DFT results

Crystal	Space group	Case	observed	Functional	Remark	Result
Ru2GaGe	Fm-3m	-	-	DFT (r2SCAN)	-	bulk modulus 232 GPa
MgZn2O3	Cmc2_1	(100) surface	-	DFT (r2SCAN)	on (100), next to O and Zn	barrier to splitting gaseous H2 in r2SCAN 0.23 eV; barrier to splitting adsorbed H2 in r2SCAN 0.36 eV; transition-state energy for splitting H2 in r2SCAN 0.23 eV; energy of H2's fragments side by side in r2SCAN -0.31 eV
PaSc5C5	Cm	-	-	hybrid DFT (HSE06)	-	calculated least direct gap 0.64 eV
Sc7W9C16	R-3m	-	-	DFT (r2SCAN)	-	net moment 0.00 μB per atom
Cs3P7	P4_1	-	-	the study of doping limits (r²SCAN, against HSE06's band edges)	-	n-type doping limit below the conduction-band bottom 0.56 eV
K4Li3Tl2Ga3F18	P-3m1	(10-11) surface	-	DFT (r2SCAN)	-	surface energy 0.46 J/m²
LiBa24Sb6I29	Cm	-	-	HSEsol	-	net moment 0.00 μB per atom
In7AsP6	I-4m2	-	-	r²SCAN+rVV10	-	bulk modulus 69 GPa
Ni2CoGa	I4/mmm	-	-	DFT (r2SCAN)	-	net moment 0.56 μB per atom
CsRhGeSe2S2	R3	-	-	hybrid DFT (HSE06)	-	calculated band gap 2.03 eV
titanium(IV) sulfide	Pnma	-	TiS2 (A (low-temperature solid), P-3m1): formation enthalpy -407.1 kJ/mol (298 K)	r²SCAN+rVV10	-	energy of formation -1.48 eV per atom
Lu2ReRu3	P6_3/mmc	(10-10) surface	-	DFT (r2SCAN)	-	work function 3.46 eV
Li4RhH4	I4/m	-	-	DFT-PBEsol	-	energy of formation -0.45 eV per atom
ZnBeSnSiN4	Pc	gallium incorporated on the tin sublattice	-	the study of a defect (r²SCAN, against HSE06's band edges, with one trapped carrier's self-interaction removed)	-	defect's formation energy in mid-gap, under the growth that favours it 0.72 eV
niobia	Pmmn	-	-	hybrid DFT (HSE06)	-	net moment 0.00 μB per atom
PbMg3Zn20O24	R3	lithium incorporated on the zinc sublattice	-	the study of a defect (r²SCAN, against HSE06's band edges)	-	dopant's formation energy in mid-gap -0.24 eV